First-principles data

Formula  Symmetry  Functional  Calculated photodiode Eg [eV]
Ag5YBa2S6  C2/m  HSE06, with r2SCAN's spin-orbit correction  2.24
InSb3Se6  P21/m  HSE06, with r2SCAN's spin-orbit correction  0.61